triclinic In7N6As (space group P1), point defect V(In)[0] (site 5 of 7), vs. pure elements, 28 atoms/cell
functional: r2SCAN+D4
formation energy: 3.20 eV

orthorhombic Au3AgSn2 (0 1 0) (space group Cmcm), 7.6 Å thick film
functional: DFT-PBEsol
electronic density of states near the Fermi level (within about 0.2 eV): 0.401 states/eV per atom

BaCaO2 (space group Pnma), Sc substituting for Ba, 1 in 8
functional: DFT-r2SCAN
substitution energy: 1.02 eV

monoclinic Ni3Si4 (0 1 0) (space group C2/m), 3.6 Å thick film
functional: PET-OMat-S (machine-learned potential)
γ_surf: 1.39 J/m^2

orthorhombic PtAu4Ag (1 1 0) (space group Cmc21), 8.4 Å thick film
functional: rMS-RPBEl
remark: doubtful
electronic density of states near the Fermi level (within about 0.2 eV): 0.460 states/eV per atom

orthorhombic Sc3NiCu2 (0 1 0) (space group Cmmm), 20.2 Å thick film
functional: DFT-HSE06
electronic density of states near the Fermi level (within about 0.2 eV): 0.571 states/eV per atom

AlNb2W5 (space group Pm)
functional: MACE-MPA-0 (machine-learned potential)
elastic Debye temperature θ_D: 332.8 K

monoclinic Ta2W3Mo2 (space group C2/m), point defect V(Ta)[0], 28-site supercell
functional: DFT-HSE06
electronic density of states near the Fermi level (within about 0.4 eV): 0.459 states/eV per atom

orthorhombic Mg6S5Se (space group C222)
functional: DFT-r2SCAN
calculated bandgap energy: 3.89 eV

monoclinic RbTlIn2I2Cl2 (space group P2/m)
functional: DFT-HSE06
remark: doubtful: the cell and its end members may not have kept one structure
alloy formation enthalpy from the P2/m parent compounds RbTlIn2I4 and RbTlIn2Cl4: 50.21 meV/atom

eta-manganese(II) nitride, vanadium incorporated on the Mn sublattice (5-fold site), x_V = 16.7%
functional: DFT-PBEsol
remark: not the ground state
electronic density of states near the Fermi level (within about 0.4 eV): 0.811 states/eV per atom
electron spin polarization in an energy window around E_F: -11.55 %
net magnetic moment of the simulation cell (spin only): 11.55 μB
maximum site-projected spin moment: 2.347 μB

Sr4TaTi3O12 (space group Im-3m), neutral Sr vacancy, 40-atom cell, from the pure elements
functional: DFT-PBEsol
formation energy: 3.84 eV

monoclinic HgZn2Se3 (space group Cc)
functional: OFR2
calculated maximum bandgap in the neighbourhood of the Fermi energy: 0.543 eV
calculated energy gap between occupied and unoccupied states: 0.543 eV

cubic VCrMnGe (1 1 0) (space group F-43m), 8.1 Å thick film
functional: r2SCAN+rVV10
remark: doubtful
electronic density of states near the Fermi level (within about 0.2 eV): 0.524 states/eV per atom
electron spin polarization in an energy window around E_F: -1.87 %
maximum site-projected spin moment: 3.246 μB

tetragonal W8Mo (space group I4/mmm)
functional: DFT-HSE06
remark: doubtful: it includes the strain energy of another functional's geometry
formation energy: 0.00 eV atom⁻¹

monoclinic Ag2FeSnSe2S2 (space group Pc)
functional: DFT-HSE06
remark: not the ground state
maximum site-projected spin moment: 3.449 μB

orthorhombic TiTa6W5 (space group Immm), point defect Ti(Ta)[0] (next to 1 Ti and 7 W), vs. pure elements, 24 atoms/cell
functional: r2SCAN+SOC
formation energy: 0.36 eV

tetragonal thorium nitride iodide (space group P4/nmm), ultrathin sheet, 2-layer
functional: r2SCAN+D3(BJ)
ionization potential (IP): 6.18 eV

orthorhombic LuNiGa2 (space group Cmcm)
functional: PET-OMat-S (machine-learned potential)
incompressibility: 96 GPa

trigonal BaIrAlO6 (11-20) (space group P312), 7.6 Å thick film
functional: r2SCAN+D3(BJ)
γ_surf: 0.89 J/m^2

AlB2-type scandium diboride (space group P6/mmm), point defect Sr(Sc), 1 of 8 replaced
functional: DFT-r2SCAN
unit-cell parameter a: 3.175 Å
c-axis lattice parameter: 3.628 Å
mean dopant–neighbour distance over the 12 closest atoms: 2.667 Å
ΔV/V (per-atom volumes): 5.060 %

SnZrNb2S8 (space group P3m1), neutral S-on-Sn antisite, 48-atom cell
functional: HSE06+D3(BJ)
electronic density of states near the Fermi level (within about 0.4 eV): 0.289 states/eV per atom

orthorhombic TaNb12Sb3 (space group Pmmm)
functional: DFT-r2SCAN
electronic density of states near the Fermi level (within about 0.4 eV): 0.714 states/eV per atom

monoclinic ScBi2S4Cl (0 1 0) (space group C2/m), 5.9 Å thick film
functional: DFT-r2SCAN
CBM depth below vacuum: 4.64 eV

monoclinic ZnInGeAs3 (0 1 0) (space group Cm), 6.1 Å thick film
functional: DFT-r2SCAN
average nearest-neighbor distance ⟨d_NN⟩: 2.450 Å
slab thickness between the outermost nuclei: 4.672 Å
shortest interatomic contact: 2.356 Å

triclinic ordered Ta0.5Nb0.5VO5 (space group P1)
functional: DD-RSH-CAM
calculated maximum bandgap in the neighbourhood of the Fermi energy: 4.613 eV
calculated energy gap between occupied and unoccupied states: 4.613 eV

Sr3V2O5H2 (space group Immm)
functional: DFT-PBEsol
remark: not the ground state
electronic density of states near the Fermi level (within about 0.4 eV): 0.389 states/eV per atom
electron spin polarization in an energy window around E_F: 55.68 %
G_Hill: 69.90 GPa
E_Hill: 175.0 GPa
maximum site-projected spin moment: 1.261 μB
VRH Poisson's ratio: 0.251

monoclinic Hf4Nb2Al3C3 (space group C2/c), point defect V(Hf)[0] (site 1 of 2), vs. pure elements, 24 atoms/cell
functional: optB88-vdW
remark: doubtful: it includes the strain energy of another functional's geometry
formation energy: 4.90 eV

trigonal LiBaAlF6 (space group P312)
functional: PET-MAD-S 1.6 (machine-learned potential)
remark: without LO-TO splitting
highest-frequency Γ mode without LO–TO splitting: 584 cm⁻¹

triclinic CdGe2O5 (0 1 0) (space group P-1), 9.9 Å thick film
functional: rVV10
remark: doubtful: it includes the strain energy of another functional's geometry
γ_surf: 1.45 J/m^2

tetragonal CaY2Pd (1 1 0) (space group P4/mmm), 7.5 Å thick film
functional: DFT-r2SCAN
WF: 2.94 eV

CaPdPtGe2 (space group I-4m2), (100) surface, 8.6 Å film
functional: DFT-HSE06
electronic density of states near the Fermi level (within about 0.2 eV): 0.398 states/eV per atom